DFT results

formula & space group & method & result \\
\hline
Ta11Ga4 & P2/m & r2SCAN meta-GGA & volume 17.1 Å³/atom \\
devitrite (Na2Ca3Si6O16) & - & r2SCAN meta-GGA & elastic constant (C45) 0.8 GPa; elastic constant (C46) -5.3 GPa; elastic constant (C56) 1.1 GPa \\